crystal; symmetry; case; method; remark; residual resistivity [μΩ cm]; residual resistivity per defect concentration [μΩ cm per % of sites]
nickel monosilicide (NiSi); Pnma; random distribution of Ni on the Si sublattice, 24% of Si sites, equivalent to 12.0 per 100 total lattice sites, no thermal vibrations, isotropic average; PBEsol + Kubo-Greenwood; "not checked against measurements; the lattice partly rebuilt itself on relaxing; a cell changed shape, which a film might not allow"; 83.9; 7.0
rhodium silicide (RhSi); Pnma; random distribution of Rh on the Si sublattice, 6% of Si sites, equivalent to 3.0 per 100 total lattice sites, no thermal vibrations, isotropic average; LDA + Kubo-Greenwood on PBEsol geometries; "not checked against measurements; the host has few or slow carriers, so it may be off severalfold; a cell changed shape, which a film might not allow"; 220; 73
Cu; Fm-3m; randomly placed Si atoms on Cu sites, 2.9 per 100 lattice sites, atoms at rest, averaged over directions; PBEsol + Kubo-Greenwood; not checked against measurements; 7.5; 2.6
nickel disilicide (NiSi2); Fm-3m; random distribution of Ni on the Si sublattice, 4% of Si sites, equivalent to 2.9 per 100 total lattice sites, no thermal vibrations, isotropic average; PBEsol + Kubo-Greenwood; not checked against measurements; 33.1; 11
Ir; Fm-3m; randomly placed P atoms on Ir sites, 12.0 per 100 lattice sites, atoms at rest, averaged over directions; LDA + Kubo-Greenwood on PBEsol geometries; "not checked against measurements; spin-orbit coupling, which is left out, would probably raise it; many defects may have changed form on relaxing; not fully relaxed"; 64.3; 5.3
titanium (Ti); P63/mmc; random distribution of P on the Ti sublattice, N_defects/N_sites = 12.0/100, static ions, directional average; r2SCAN + Kubo-Greenwood on PBEsol geometries; "not checked against measurements; the lattice partly rebuilt itself on relaxing; a cell changed shape, which a film might not allow"; 184; 15
tungsten carbide (WC); P-6m2; randomly distributed C vacancies, 6% of C sites, equivalent to 2.9 per 100 total lattice sites, no thermal vibrations, isotropic average; r2SCAN + Kubo-Greenwood on PBEsol geometries; "not checked against measurements; over 15% unsure, as the sampled cells differ; the extrapolation to zero broadening is over 20% unsure"; 54.6; 19
Ru2Al3; I4/mmm; O atoms randomly occupying interstitial sites, N_defects/N_sites = 3.0/100, static ions, directional average; r2SCAN + Kubo-Greenwood on PBEsol geometries; "not checked against measurements; the extrapolation to zero broadening is over 20% unsure"; 45.6; 15